Computed values

Crystal; System; Theory; Remark; Electron effective mass [m₀]
chalcopyrite CGSe; (001) in-plane biaxial strain of -1.5%; DFT (LDA); doubtful: the gap is so narrow that the bands may be inverted; 0.03